Calculated properties

Li4Cl3F in Pm-3m
functional: LDA
CBM effective mass: 0.48 mₑ

tetragonal ordered Al₀.₅In₀.₅Sb in P4̄m2, tetragonal
functional: LAK
CBM effective mass: 0.05 mₑ

PtS in P42/mmc, -2.25% uniaxial strain along [001], other dimensions held
functional: PBE
CBM effective mass: 1.08 mₑ

trigonal BaMg₂Sb₂ in P3̄m1, trigonal, P = 3 GPa
functional: AM05
CBM effective mass: 0.31 mₑ

SnSiO4 in Cmmm, on the lattice of SnGeO4
functional: PBE
CBM effective mass: 0.21 mₑ

In2AlN3 in I-4m2
functional: PBEsol
CBM effective mass: 0.08 mₑ

zinc-blende GaP in F-43m
functional: rSCAN
CBM effective mass: 0.31 mₑ
experiment: electron mass = 0.25 m_e (n-type, cyclotron mass, B along [100], pulsed-field cyclotron resonance)

trigonal ordered Sc₀.₅Al₀.₅N in P3m1, trigonal
functional: r2SCAN+SOC
remark: doubtful
CBM effective mass: 0.78 mₑ

SrMg2N2 in P-3m1, +1.6% biaxial strain in the (0001) plane, other dimensions held
functional: PBEsol
CBM effective mass: 0.18 mₑ

BeZnS2 in P3m1, -2% uniaxial strain along [0001]
functional: LDA
CBM effective mass: 0.44 mₑ

trigonal GaBP₂ in P3m1, trigonal, (0001) plane strained biaxially by +2.4%
functional: SCAN
CBM effective mass: 0.32 mₑ

perovskite potassium tantalum oxide, P = 15 GPa
functional: PBE
CBM effective mass: 0.39 mₑ
experiment: KTaO3 (Pm-3m): electron mass = 0.5 m_e (density-of-states, degenerate n-type, Schottky barrier tunnelling)

MgGeN2 in R-3m
functional: r2SCAN
CBM effective mass: 0.41 mₑ

tetragonal zirconium oxide, +2% [110] uniaxial strain
functional: LDA
CBM effective mass: 0.71 mₑ

MgAl2O4 spinel in Fd-3m, -2% uniaxial strain along [001]
functional: PBEsol
CBM effective mass: 0.38 mₑ

alpha-quartz silicon dioxide, (0001) plane strained biaxially by -1%
functional: PBE+D3(BJ)
CBM effective mass: 0.50 mₑ
experiment: SiO2 (amorphous): electron mass = 0.5 m_e (film, tunnelling effective mass, thermally grown thin oxide, Fowler-Nordheim tunnelling)

BeSO4 in I-4
functional: LDA
CBM effective mass: 0.61 mₑ

cubic SrSe (strontium monoselenide) in Fm3̄m, cubic, cell parameters taken from BaSe
functional: LDA
CBM effective mass: 0.19 mₑ

w-BN in P63mc
functional: GFN1-xTB (tight binding)
remark: doubtful
CBM effective mass: 1.34 mₑ

trigonal ordered Ga₀.₅Al₀.₅N in P3m1, trigonal, under biaxial strain of +2% in the (112̄0) plane, other dimensions fixed
functional: PBEsol
CBM effective mass: 0.21 mₑ

NaN3 in R-3m
functional: mBJ
CBM effective mass: 2.02 mₑ

T2-MgAl₂C₂ in P3̄m1, trigonal, P = 8 GPa
functional: r2SCAN
CBM effective mass: 0.35 mₑ

hexagonal lanthanum(III) oxide, ε = -3.6% along [0001], all other strain components zero
functional: PBEsol
CBM effective mass: 1.17 mₑ

CdTe (cadmium(II) telluride), (001) plane strained biaxially by +0.5%
functional: PW91
CBM effective mass: 0.06 mₑ
experiment: unstrained CdTe (F-43m): electron mass = 0.11 m_e (298 K)

InB2N2P in P3m1
functional: PBEsol
CBM effective mass: 0.22 mₑ

diamond (carbon), +1.6% [001] uniaxial strain
functional: GFN1-xTB (tight binding)
CBM effective mass: 0.38 mₑ
experiment: unstrained C (diamond, Fd-3m): electron mass = 0.386 m_e (single crystal, conductivity, time-resolved cyclotron resonance)

zinc blende aluminium phosphide in F4̄3m, cubic, (001) plane strained biaxially by +1%
functional: PBE+D3
remark: doubtful: the result may have an error that comes from the set-up or the analysis
CBM effective mass: 0.35 mₑ

cubic NaBr (sodium bromide) in Fm3̄m, cubic, cell parameters taken from NaCl
functional: PBEsol+D3
CBM effective mass: 0.29 mₑ

trigonal BaMg₂P₂ in P3̄m1, trigonal
functional: PBEsol
CBM effective mass: 0.38 mₑ

half-Heusler TiNiGe in F4̄3m, cubic, P = 3 GPa
functional: AM05
CBM effective mass: 0.90 mₑ

cubic CsAu (caesium auride) in Pm3̄m, cubic
functional: PBE
CBM effective mass: 0.23 mₑ

antifluorite Li2Se in Fm-3m, at 2 GPa
functional: vdW-DF-cx
CBM effective mass: 0.37 mₑ